compound; space group; method; r2SCAN-calculated gap in the absence of spin-orbit effects [eV]
La9In5S21; R3; r²SCAN; 2.30
Sr₃Ga₃Ge₂TaO₁₄; P321, trigonal; r²SCAN; 4.28